| crystal | system | functional | remark | result |
|---|---|---|---|---|
| Si0.25Ge0.75/Si0.375Ge0.625 on Ge(001) | - | HSE06 + spin-orbit coupling | - | electron barrier from the first layer into the second -0.137 eV; hole barrier from the first layer into the second 0.069 eV; calculated first layer's gap 0.788 eV; calculated second layer's gap 0.719 eV |
| RuAl(110) deposited on Sr-terminated SrHfO₃(010) | - | r²SCAN+rVV10 | this method failed a lab check: a work of adhesion's change between two substrates | work of separation 1.00 J/m²; work of adhesion (at most twice the metal's surface energy) 1.00 J/m²; contact angle 129 degrees |
| P-4m2 AlGaAs2(100) [zincblende (110)] on P-4m2 AlInP2(100) [zincblende (110)] | - | hybrid DFT (HSE06) | not checked against measurements | valence offset (film less substrate) 0.40 eV; conduction offset (film less substrate) -0.02 eV |
| P63/mmc WS2(0001) on I4/mmm Rb2CaH4(001) | - | r²SCAN+rVV10 with HSE06 band edges | - | valence offset (film less substrate) 0.05 eV; conduction offset (film less substrate) -2.88 eV |
| cubic FeNi₃(111) contact to hexagonal BaAgSb(0001) | - | r²SCAN+rVV10 with HSE06 band edges | this method failed a lab check: a barrier's change between two metals on one substrate | electron barrier 0.82 eV; hole barrier -0.47 eV |
| hexagonal MoSe₂(0001) with a tetragonal MgF₂(101) overlayer | - | r²SCAN+rVV10 with HSE06 band edges | - | valence offset (film less substrate) -5.22 eV; conduction offset (film less substrate) 3.01 eV |
| NaCl-type LiH(100) on a cubic LuNiSb(100) substrate | - | r²SCAN+rVV10 | - | work of separation 1.18 J/m²; shortest distance across 1.59 Å; interface dipole -1.38 eV |
| cubic BP(110) with a monoclinic SrNb₂O₆(010) overlayer | - | r²SCAN+rVV10 with HSE06 band edges | - | valence offset (film less substrate) -3.34 eV; conduction offset (film less substrate) -0.78 eV |
| Ni(001) deposited on WSi-terminated W₅Si₃(110) | - | r²SCAN+rVV10 | this method failed its lab check | work of separation 5.12 J/m²; work of adhesion (at most twice the metal's surface energy) 5.12 J/m²; contact angle 41 degrees |
| orthorhombic VB(010) on a cubic GaN(110) substrate | - | r²SCAN+rVV10 | this method failed a lab check: work of separation | work of separation 3.70 J/m² |
| Cl in an interstitial site at the interface between TiSi(001) and the Si(111) substrate | 1.95×10¹⁴ per cm² | hybrid DFT (HSE06) | another sort of site lies lower; the contact is strongly strained; a lone dopant may differ; an idealized interface; the same calculation in r2SCAN failed its lab check | segregation energy (from the interior of Si) -0.95 eV; segregation energy (from the interior of TiSi) -2.00 eV; partition energy (inside TiSi less inside Si) 1.05 eV |
| Pm-3m CoAl(111) on R-3m Sr3P2O8(0001) | - | r²SCAN+rVV10 | this method failed a lab check: work of separation | work of separation 0.73 J/m² |
| Hf₂Si/Si(100) interface, with segregated Al | - | r²SCAN with HSE06 band edges | this method failed its lab check | electron barrier 0.35 eV; hole barrier 0.77 eV |
| OsO₂/3C-SiC(100) interface | - | r²SCAN with HSE06 band edges | this method failed its lab check | electron barrier 0.65 eV; hole barrier 1.57 eV |
| hexagonal NaO(101̄0) with a tetragonal Si₃Ge(112) [diamond structure (110)] overlayer | - | r²SCAN+rVV10 with HSE06 band edges | - | valence offset (film less substrate) 2.35 eV; conduction offset (film less substrate) -0.80 eV |
| P42/nmc ZrO2(001) on Pnma NiSi(001) | - | r²SCAN+rVV10 | an idealized interface; this method failed its lab check | inverse interface capacitance with relaxed ions -0.9 m²/F; added equivalent oxide thickness with relaxed ions -0.3 Å |